Tl6SeO12 (R-3)
functional: r2SCAN
average volume per atom: 13 Å^3/atom

C12H16N2O4 (P-1)
functional: r2SCAN+rVV10
formation enthalpy: -0.2 eV/atom

C12H12FNO3 (P-1)
functional: r2SCAN+rVV10 shifted to the HSE06 gap
theoretical onset energy in excess of the band gap Eg: 0.00 eV
photon energy hν at the 10 per micron onset of direct absorption: 3.25 eV
direct absorption coefficient at 589 nm: 0.00 per μm
theoretical maximum power conversion efficiency of a 0.5 μm thick solar cell from direct absorption: 2.8 %

BaSr2(BO3)2 (C2/m)
functional: r2SCAN
conduction-band density-of-states effective mass: 0.71 mₑ
effective conduction band density of states (300 K): 1.5e+19 cm⁻³
energy separation to the next conduction band: 1.23 eV
hole effective mass mh*: 1.7 mₑ
hole density-of-states effective mass: 2.2 mₑ
effective DOS Nv (T = 300 K): 8.3e+19 cm⁻³